| Formula | Symmetry | System | Theory | Remark | Result |
|---|---|---|---|---|---|
| Si | - | substitutional gold paired with interstitial hydrogen (Au_Si–H_i), defect charge -1, near-Cs geometry, strictly C1 | PBEsol at r2SCAN's lattice | - | bond length H-Au (at the defect, 64-site cell, one k-point) 1.647 Å |
| amorphous mixed oxide of indium, gallium and zinc in the atomic proportions 5:1:3 | - | hydroxyl's O at interstitial H (charge +1) | HSE06 on r2SCAN geometries | such values missed their lab check; a learned potential made the glass; some sites aren't minima in HSE06; some sites include a lasting rearrangement of the glass | size of the quadrupole coupling C_Q of ¹⁷O (mean over 16 sites) 5.12 MHz; size of the quadrupole coupling C_Q of ¹⁷O (lowest of 16 sites) 3.71 MHz; size of the quadrupole coupling C_Q of ¹⁷O (highest of 16 sites) 7.22 MHz; scatter (1σ) of the size of the quadrupole coupling C_Q of ¹⁷O (over 16 sites) 1.12 MHz; size of the quadrupole coupling C_Q of ¹⁷O (mean over the 6 sites where it's bonded to 2 In and 1 Zn) 5.30 MHz; size of the quadrupole coupling C_Q of ¹⁷O (mean over the 5 sites where it's bonded to 3 In) 4.82 MHz |
| a 4-layer stack of MoS2 in AbA BcB CaC AbA stacking | - | sites lettered from the bottom, anions in capitals, in an applied vertical field D/ε0, positive upward, atoms held fixed, steps are vacuum above minus below, without the applied field's own drop | rev-vdW-DF2 | not checked against measurements | electrostatic potential step at -2 V/nm -4378.5 mV; electrostatic potential step at -1 V/nm -2283.7 mV; electrostatic potential step at -0.4 V/nm -1027.1 mV; electrostatic potential step at 0 V/nm -189.2 mV; electrostatic potential step at 0.4 V/nm 648.6 mV; electrostatic potential step at 1 V/nm 1905.2 mV |
| single aluminum adatom on aluminum (111) with germanium on a quarter of the top-layer lattice sites | - | - | r2SCAN+rVV10 | the added element's arrangement is assumed | distance to the nearest Al atom (at the easiest hop's saddle) 2.60 Å; height above the clean surface's outermost atom (at the easiest hop's saddle) 1.92 Å; magnitude of its Hirshfeld spin moment (at the easiest hop's saddle) 0.00 μB |
| the reaction HCOOH* → COOH* + H* on Rh(111) precovered with 6.0 Cl per nm² | - | 1.01 nm² cell | harmonic transition-state theory on rev-vdW-DF2 | this method missed its lab check on clean surfaces' barriers; any barrier to entering the layer is left out | log10 of the reaction probability per collision from the gas (300 °C, if the layer doesn't block it) -2.8 |
| rocksalt MgO with 1 Mg replaced by Be in a supercell of 16 formula units | - | (111) film at -1% biaxial strain, space group Cm, pseudocubic axes a ≤ b ≤ c | DFT (LDA) | the same calculation in PBEsol on the r2SCAN+rVV10 structure missed its lab check | optical permittivity along a 3.12; optical permittivity along b 3.12; optical permittivity along c 3.13 |
| single copper adatom at an A-type step, with its square microfacet, on Ir(111) | - | - | transition-state theory on r2SCAN+rVV10 | this method missed its lab check on barriers | rate per path of hopping along the step's foot (25 °C) 40 s⁻¹; rate per path of hopping along the step's foot (100 °C) 7300 s⁻¹; rate per path of hopping along the step's foot (250 °C) 2.7e+06 s⁻¹; rate per path of hopping along the step's foot (400 °C) 7.4e+07 s⁻¹ |
| bare Cu(111) | - | ordered monolayer of the carboxylic acid C7HF5O2 (R-COOH → RCOO* + ½ H2, R = pentafluorophenyl), 3.04 molecules per nm², 1 per cell | rev-vdW-DF2 | not checked against measurements | reaction energy per molecule (from the uncoated surface and the gas, negative if favourable) -0.94 eV; reaction energy per area (from the uncoated surface and the gas, negative if favourable) -2.9 eV/nm²; work function of the uncoated surface 5.05 eV |
| ZrSiO4 glass | - | reaction Zr-O + H2O → Zr-OH + H-O of one molecule with one Zr-O bond, one bond chosen for a low-lying TS, d(Zr–O) = 2.09 Å, ∠Zr–O–Zr = 98° and 149° from this bond, 5 O on the attacked Zr, 3 Zr on the leaving O | r2SCAN+rVV10 | this method missed its lab check on reaction energies; a learned potential made the glass; other bonds change too; the search is unsure in glasses with a metal; the attacked bond doesn't fully break | reaction energy (from the free gas and the empty glass, negative if favourable) -1.35 eV |
| tetragonal P42/nmc ZrO2 supercell with substitutional Ce clustered on adjacent positions making up 12.5% of the cation sublattice | - | fully relaxed Zr28Ce4O64 supercell | DFT (LDA) | - | shortest edge of the pseudocubic cell 5.073 Å; middle edge of the pseudocubic cell 5.073 Å; longest edge of the pseudocubic cell 5.145 Å |
| layered hexagonal (held flat) AlN with Sc on 20.8% of the cation sites | - | stress-free, one quasi-random Al38Sc10N48 cell | DFT (LDA) | not checked against measurements | energy relative to the wurtzite phase 88.3 meV per formula unit |
| a-InGaZnO4 (cooling rate 270 K/ps) | - | In atom (bonded to 4 O; to 5 O without the defect; 2.54 Å from the defect) at interstitial H (charge -1; as H on metal; nearest metals Ga at 1.6 Å, Ga at 2.3 Å, In at 2.5 Å, Ga at 3.0 Å and Ga at 3.2 Å) | LAK on r2SCAN geometries | such values missed their lab check, which had only other elements; a learned potential made the glass; usually not the lowest form at this charge | quadrupole coupling C_Q of ¹¹⁵In 200 MHz |
| gaseous SiI(NMe2)3 | - | name: tris(dimethylamino)iodosilane | r2SCAN-D4//ωB97X-D3(BJ) | not checked against measurements; the ion is at best metastable; a dipole-bound anion wouldn't show in this basis | adiabatic electron affinity -0.06 eV |
| the gas-phase dissociation WHCl2 → WHCl + Cl | - | - | B2GP-PLYP-D3(BJ)//ωB97X-D3(BJ) | not checked against measurements | bond dissociation energy at 0 K 4.57 eV |
| H3O⁺-assisted cleavage of the Si–N bond of Si(NH2)3-NHSi(NH2)3 (a Si3N4 model cluster) by HF in water | - | microsolvated by 3 additional H2O, c(preassociated etchant) = 1 mol/L, associative path | LC-ωPBE-D3(BJ)/SMD//B3LYP-D4 | this method missed its lab check | Gibbs energy of the reactant complex relative to the separated reactants (25 °C) -83.2 kJ/mol; Gibbs energy of the first transition state relative to the separated reactants (Si-F forms, 25 °C) -61.1 kJ/mol; Gibbs energy of the first intermediate relative to the separated reactants (adduct, 25 °C) -126.3 kJ/mol; Gibbs energy of the second transition state relative to the separated reactants (H transfer, 25 °C) -103.7 kJ/mol; Gibbs energy of the second intermediate relative to the separated reactants (adduct, 25 °C) -135.5 kJ/mol; Gibbs energy of the third transition state relative to the separated reactants (Si-O forms, 25 °C) -84.3 kJ/mol |
| In-doped wurtzite ZnO with In on 4.17% of cation sites and charge-compensating vacancies on 2.08% of cation sites | - | cell and ions relaxed to zero stress, single Zn45In2O48 SQS cell | r2SCAN+rVV10 | - | volume per cation site 23.59 Å³; c/a ratio 1.593; mean internal parameter u 0.3837 |
| Pd3TlH | Pm-3m, no. 221 | relaxed using the r2SCAN functional | DFT-PBEsol | - | product ρλ of resistivity and mean free path (constant mean free path) 47.8 ×10⁻¹⁶ Ω m² |
| arsenic–ruthenium neutral-atom pair in isolation | - | most stable electronic state found within the spin-unrestricted approach | scalar-relativistic r2SCAN | - | expectation value of S² (1.3 Å apart) 0.75; expectation value of S² (1.4 Å apart) 0.75; expectation value of S² (1.5 Å apart) 0.75; expectation value of S² (1.6 Å apart) 0.76; expectation value of S² (1.8 Å apart) 0.78; expectation value of S² (2 Å apart) 3.81 |
| W | Im-3m | Al on W's site | DFT-PBEsol | this method missed its lab check | relaxation volume -1.4 Å³; slope of the formation energy with tensile biaxial strain in the (110) plane 32 meV/%; slope of the formation energy with tensile strain under uniaxial stress along [100] 12 meV/% |
| monoclinic ZrO2 | P21/c, no. 14 | interstitial nitrogen (N_i), charge -2, spin 1/2, about C1 symmetry, nucleus: O with 3 Zr at 2.05 to 2.19 Å and 1 N at 2.20 Å, 2.2 Å from the atom with the most spin | r2SCAN on HSE06 geometries | this charge is never the stable one; in a test radical the isotropic part was over 25% off the all-electron value | isotropic ¹⁷O hyperfine coupling a -51.1 MHz; axial ¹⁷O hyperfine coupling b (A∥ = a + 2b) -29.5 MHz |
| amorphous Si3N4 with 4.3 NH2 and 4.3 NH per nm² | - | reaction C7H5O2* + H* → PhCOOH at a full inhibitor layer of benzoic acid (bound by PhCOOH + NH2* → C7H5O2* + NH3; 4.3 per nm²), 1.16 nm² cell | r2SCAN+rVV10 | one patch of a glass that a learned potential made; the saddle may be that of another motion; the slab has a lower form | Bader charge of the reacting Si atom at the transition state 3.15 e; Bader charge of the reacting N atom at the transition state -2.25 e; Bader charge of the reacting H atom at the transition state 0.61 e |
| AbC CbA-stacked bilayer HfS2 with antiparallel layer orientation | - | out-of-plane pressure of 2 GPa, stacking labeled bottom to top, anions in uppercase | r2SCAN+rVV10 | not checked against measurements | energy (enthalpy) relative to AbC AcB stacking 127.49 meV per unit cell; interlayer spacing between the facing atomic planes 3.311 Å |
| C15 TiCr2 | - | no grain boundaries, completely diffuse surface scattering, orientation average | PBEsol + a Boltzmann size-effect model | not checked against measurements; its bulk resistivity comes from a calculation that missed its lab check | square-wire resistivity at 295 K (5 nm wide) 38.8 μΩ cm; square-wire resistivity at 295 K (10 nm wide) 26.6 μΩ cm; square-wire resistivity at 295 K (20 nm wide) 20.4 μΩ cm; square-wire resistivity at 295 K (50 nm wide) 16.8 μΩ cm |
| gas-phase reaction HfI4 + Si(NH2)(OSiH3)3 → Hf(NHSi(OSiH3)3)I3 + HI | - | second reactant: a molecular model of an amino group on oxide; surface modeled: silicon oxynitride | ωB97X-D3(BJ) | - | H-I distance (new bond in the second product) 1.61 Å; H-I Mayer bond order (new bond in the second product) 0.99 |
| cubic Sc2O3 | - | vacancy on the scandium sublattice paired with interstitial hydrogen (V_Sc–H_i), charge state -2, at the Sc site coordinated by 6 O at 2.08–2.16 Å | DFT-r2SCAN | - | Bader charge of Sc (one atom 3.2 Å from the defect's centre) 2.08 e; Bader charge of Sc (mean over 2 atoms 3.3 Å from the defect's centre) 2.06 e; Bader charge of Sc (mean over 2 atoms 3.5 Å from the defect's centre) 2.06 e; Bader charge of O (one atom 3.7 Å from the defect's centre) -1.39 e; Bader charge of Sc (mean over 2 atoms 3.7 Å from the defect's centre) 2.06 e |
| alpha-Ga2O3 | R-3c, no. 167 | indium replacing gallium (InGa), charge state 0, defect concentration 1×10²⁰ cm⁻³, orientational average | r2SCAN + T-matrix and Boltzmann transport | this method missed its lab check | lattice thermal conductivity at 200 K 25.8 W/(m K); lattice thermal conductivity at 400 K 11.3 W/(m K); lattice thermal conductivity at 600 K 7.35 W/(m K) |
| monoclinic HfO2 | P21/c | Cu on Hf's site, charge +1, spin 1, about C1 symmetry, nucleus: O with 3 Hf at 2.07 to 2.17 Å and 1 O at 2.30 Å, 4.97 Å from the atom with the most spin | DD-PBE0 on HSE06 geometries | a lower, rearranged state exists; the ground state is unsure | isotropic ¹⁷O hyperfine coupling a -21.2 MHz; axial ¹⁷O hyperfine coupling b (A∥ = a + 2b) -19.8 MHz; quadrupole coupling eQVzz/h of ¹⁷O -3.23 MHz; net spin on the atom (in its Voronoi cell) 0.235 electrons |
| polycrystalline CsCl-type RuAl interconnect line with no liner | - | 2:1 depth:width trench, 295 K, diffuse surface scattering, grain length = wire width | r2SCAN + a Boltzmann-Landauer line model | not checked against measurements; some of the line model's inputs missed their lab checks; the grain boundaries' resistance may not be converged; a grain boundary is taken without spin, though a magnetic state lies lower; another form of a grain boundary would change it | resistance per length (8 nm wide trench) 2390 Ω/μm; resistance per length (10 nm wide trench) 1290 Ω/μm; resistance per length (15 nm wide trench) 429 Ω/μm; resistance per length (20 nm wide trench) 201 Ω/μm; resistance per length (50 nm wide trench) 20.8 Ω/μm |
| gaseous GaMe(NiPr2)⁻ | - | singlet, anion of: (diisopropylamido)(methyl)gallium | ωB97X-D3(BJ) | - | Hirshfeld charge on the Ga atom -0.12 e; Hirshfeld charge on the methyl ligand -0.37 e; Hirshfeld charge on the diisopropylamido ligand -0.51 e |
| pristine (0001) face of the α polymorph of Al2O3 | - | ordered monolayer of the carboxylic acid C12H24O2 (R-COOH → RCOO* + H*, R = undecyl, H* on a surface anion), 1-molecule cell, 2.56 molecules/nm² | r2SCAN+rVV10 on rev-vdW-DF2 geometries | this kind of calculation missed its lab check; such changes were mostly too negative | change in work function on coating (the step in the vacuum level, with no band bending) -0.41 eV |
| Ge | P63/mmc | As on Ge's site at the I3 (T2) stacking fault on (0001), charge +1 | HSE06 on r2SCAN geometries (VASP) | not checked against measurements | segregation energy (on the site nearest the fault plane, negative if bound) -0.004 eV |
| H-passivated Si0.5Ge0.5(100)-2×1 surface with one H atom per dimer atom | - | band of the antisymmetric Hf-Cl stretch of Cl bonded to Hf (2 modes per cell) at the reacting site after the step Si-H* + HfCl4 → Si-HfCl3* + HCl, 1.2 nm² supercell | rev-vdW-DF2 | not checked against measurements; one random arrangement of the alloy; the product may have lower forms | infrared intensity (per cell, field normal to the surface) 2.7 km/mol |